Calculated properties

Formula; Symmetry; System; Method; Result
Rh3AlBi2; P-62m; spin-orbit: if heavy; the Boltzmann equation for a metal (on r2SCAN's electron-phonon coupling, with PBEsol's spin-orbit correction); "phonon-limited electrical resistivity at room temperature (r2SCAN, including any spin-orbit correction) 26.05 micro-ohm cm; phonon-limited resistivity at room temperature along the most conductive direction (r2SCAN, with any spin-orbit correction) 9.91 micro-ohm cm; r2SCAN electrical resistivity anisotropy ratio (max/min, including any SOC correction) 14.13; electron MFP at room temperature (r²SCAN, incl. SOC correction if any) 5.3 nm; electron Drude lifetime τD at room temperature from r2SCAN, with spin–orbit correction if any 8.6 fs; line resistivity at 8 nm linewidth and 300 K (square cross-section, r2SCAN with any spin-orbit coupling correction) 11.8 micro-ohm cm"
CoScB2; Pnma, #62; spin-orbit: if heavy; phonons alone in r2SCAN, at 300 K; "phonon-limited electrical resistivity at room temperature (r2SCAN, including any spin-orbit correction) 56.22 micro-ohm cm; electron MFP at room temperature (r²SCAN, incl. SOC correction if any) 7.8 nm"
Zn2CsSb2; I4/mmm, #139; spin-orbit: if heavy; the Boltzmann equation for a metal (on r2SCAN's electron-phonon coupling, with PBEsol's spin-orbit correction); "phonon-limited electrical resistivity at room temperature (r2SCAN, including any spin-orbit correction) 36.57 micro-ohm cm; phonon-limited resistivity along the most conductive direction at room temperature 24.45 micro-ohm cm; ρ_max/ρ_min over crystal directions 184.68; electron MFP at room temperature (r²SCAN, incl. SOC correction if any) 8.4 nm; electron Drude lifetime τD at room temperature from r2SCAN, with spin–orbit correction if any 9.8 fs; line resistivity at 8 nm linewidth and 300 K (square cross-section, r2SCAN with any spin-orbit coupling correction) 34.1 micro-ohm cm"
W4CaC4; I4/m, #87; spin-orbit: if heavy; the Boltzmann equation for a metal (on r2SCAN's electron-phonon coupling, with PBEsol's spin-orbit correction); "phonon-limited electrical resistivity at room temperature (r2SCAN, including any spin-orbit correction) 148.67 micro-ohm cm; phonon-limited resistivity at room temperature along the most conductive direction (r2SCAN, with any spin-orbit correction) 117.64 micro-ohm cm; r2SCAN electrical resistivity anisotropy ratio (max/min, including any SOC correction) 1.46; electron MFP at room temperature (r²SCAN, incl. SOC correction if any) 1.4 nm; electron Drude lifetime τD at room temperature from r2SCAN, with spin–orbit correction if any 3.3 fs; line resistivity at 8 nm linewidth and 300 K (square cross-section, r2SCAN with any spin-orbit coupling correction) 128.8 micro-ohm cm"
ordered Hf0.5Ti0.5Ru; Fm-3m, #225; spin-orbit: if heavy; the Boltzmann equation for a metal (on r2SCAN's electron-phonon coupling, with PBEsol's spin-orbit correction); "phonon-limited electrical resistivity at room temperature (r2SCAN, including any spin-orbit correction) 8.23 micro-ohm cm; phonon-limited resistivity at room temperature along the most conductive direction (r2SCAN, with any spin-orbit correction) 8.23 micro-ohm cm; r2SCAN electrical resistivity anisotropy ratio (max/min, including any SOC correction) 1.00; electron MFP at room temperature (r²SCAN, incl. SOC correction if any) 48.6 nm; electron Drude lifetime τD at room temperature from r2SCAN, with spin–orbit correction if any 62.7 fs; line resistivity at 8 nm linewidth and 300 K (square cross-section, r2SCAN with any spin-orbit coupling correction) 46.5 micro-ohm cm"
V-phase AlSc2Si2; -; spin-orbit: if heavy; phonons alone in r2SCAN, at 300 K; "phonon-limited electrical resistivity at room temperature (r2SCAN, including any spin-orbit correction) 26.75 micro-ohm cm; electron MFP at room temperature (r²SCAN, incl. SOC correction if any) 9.0 nm"
Sc4O5; I4/m, #87; spin-orbit: if heavy; phonons alone in r2SCAN, at 300 K; "phonon-limited electrical resistivity at room temperature (r2SCAN, including any spin-orbit correction) 29.95 micro-ohm cm; electron MFP at room temperature (r²SCAN, incl. SOC correction if any) 5.1 nm"
Os4Hf3Sc; Im-3m, #229; spin-orbit: if heavy; the Boltzmann equation for a metal (on r2SCAN's electron-phonon coupling, with PBEsol's spin-orbit correction); "phonon-limited electrical resistivity at room temperature (r2SCAN, including any spin-orbit correction) 3.91 micro-ohm cm; phonon-limited resistivity at room temperature along the most conductive direction (r2SCAN, with any spin-orbit correction) 3.91 micro-ohm cm; r2SCAN electrical resistivity anisotropy ratio (max/min, including any SOC correction) 1.00; electron MFP at room temperature (r²SCAN, incl. SOC correction if any) 48.9 nm; electron mean free time in the Drude model at room temperature 51.2 fs; line resistivity at 8 nm linewidth and 300 K (square cross-section, r2SCAN with any spin-orbit coupling correction) 24.1 micro-ohm cm"
Hf2CdC; P63/mmc; spin-orbit: if heavy; the Boltzmann equation for a metal (on r2SCAN's electron-phonon coupling, with PBEsol's spin-orbit correction); "phonon-limited electrical resistivity at room temperature (r2SCAN, including any spin-orbit correction) 18.66 micro-ohm cm; phonon-limited resistivity at room temperature along the most conductive direction (r2SCAN, with any spin-orbit correction) 13.31 micro-ohm cm; r2SCAN electrical resistivity anisotropy ratio (max/min, including any SOC correction) 7.19; electron MFP at room temperature (r²SCAN, incl. SOC correction if any) 9.0 nm; electron mean free time in the Drude model at room temperature 13.6 fs; line resistivity at 8 nm linewidth and 300 K (square cross-section, r2SCAN with any spin-orbit coupling correction) 21.3 micro-ohm cm"
Ga2Tc4Nb3; I4/mmm, #139; spin-orbit: if heavy; phonons alone in r2SCAN, at 300 K; "phonon-limited electrical resistivity at room temperature (r2SCAN, including any spin-orbit correction) 16.02 micro-ohm cm; electron MFP at room temperature (r²SCAN, incl. SOC correction if any) 14.0 nm"
Ti3N; R-3c, #167; spin-orbit: if heavy; phonons alone in r2SCAN, at 300 K; "phonon-limited electrical resistivity at room temperature (r2SCAN, including any spin-orbit correction) 80.97 micro-ohm cm; electron MFP at room temperature (r²SCAN, incl. SOC correction if any) 2.0 nm"
ZrSc3N4; Pm-3m, #221; spin-orbit: if heavy; phonons alone in r2SCAN, at 300 K; "phonon-limited electrical resistivity at room temperature (r2SCAN, including any spin-orbit correction) 11.74 micro-ohm cm; electron MFP at room temperature (r²SCAN, incl. SOC correction if any) 16.4 nm"
ThAl2; P6/mmm; spin-orbit: if heavy; the Boltzmann equation for a metal (on r2SCAN's electron-phonon coupling, with PBEsol's spin-orbit correction); "phonon-limited electrical resistivity at room temperature (r2SCAN, including any spin-orbit correction) 24.87 micro-ohm cm; phonon-limited resistivity at room temperature along the most conductive direction (r2SCAN, with any spin-orbit correction) 21.99 micro-ohm cm; r2SCAN electrical resistivity anisotropy ratio (max/min, including any SOC correction) 1.53; electron MFP at room temperature (r²SCAN, incl. SOC correction if any) 31.9 nm; electron Drude lifetime τD at room temperature from r2SCAN, with spin–orbit correction if any 60.7 fs; line resistivity at 8 nm linewidth and 300 K (square cross-section, r2SCAN with any spin-orbit coupling correction) 91.3 micro-ohm cm"
Hf3GeN; Cmcm, #63; spin-orbit: if heavy; the Boltzmann equation for a metal (on r2SCAN's electron-phonon coupling, with PBEsol's spin-orbit correction); "phonon-limited electrical resistivity at room temperature (r2SCAN, including any spin-orbit correction) 36.77 micro-ohm cm; phonon-limited resistivity along the most conductive direction at room temperature 20.06 micro-ohm cm; ρ_max/ρ_min over crystal directions 3.80; electron MFP at room temperature (r²SCAN, incl. SOC correction if any) 5.8 nm; electron Drude lifetime τD at room temperature from r2SCAN, with spin–orbit correction if any 12.5 fs; line resistivity at 8 nm linewidth and 300 K (square cross-section, r2SCAN with any spin-orbit coupling correction) 28.4 micro-ohm cm"
RuZrY; Pnma, #62; spin-orbit: if heavy; phonons alone in r2SCAN, at 300 K; "phonon-limited electrical resistivity at room temperature (r2SCAN, including any spin-orbit correction) 93.71 micro-ohm cm; electron MFP at room temperature (r²SCAN, incl. SOC correction if any) 2.1 nm"
HfLu2N3; P-3m1, #164; spin-orbit: if heavy; the Boltzmann equation for a metal (on r2SCAN's electron-phonon coupling, with PBEsol's spin-orbit correction); "phonon-limited electrical resistivity at room temperature (r2SCAN, including any spin-orbit correction) 16.26 micro-ohm cm; phonon-limited resistivity along the most conductive direction at room temperature 14.30 micro-ohm cm; ρ_max/ρ_min over crystal directions 1.56; electron MFP at room temperature (r²SCAN, incl. SOC correction if any) 10.5 nm; electron Drude lifetime τD at room temperature from r2SCAN, with spin–orbit correction if any 11.1 fs; line resistivity at 8 nm linewidth and 300 K (square cross-section, r2SCAN with any spin-orbit coupling correction) 31.8 micro-ohm cm"